Calculated properties

| Crystal | Case | Functional | Remark | Ir 4f7/2 BE (vs. E$_F$, one-point calibration to experiment) [eV] | ΔE$_B$(Ir 4f7/2) relative to the substrate line [eV] |
|---|---|---|---|---|---|
| pristine Ir(111) | surface Ir atom (bonded to 9 Ir, and to Cl of the adsorbate; 0.1 Å above the adsorbate-free surface's top heavy atom; one of 2 alike) beside intact adsorbed WCl5, coverage 0.98 per nm² | PBEsol ΔSCF on r2SCAN+rVV10 geometries | its lab check passed, but had no case like this | 60.61 | -0.20 |